First-principles data

KNaLi2Te2(110) surface (No. 51), t_film = 9.3 Å
functional: PBE+D3(BJ)
E_vac − E_VBM: 4.25 eV